DFT results

Formula; Space group; Theory; Mean atomic volume [Å³ per atom]
V2AuC; No. 166; r²SCAN+SOC; 12.4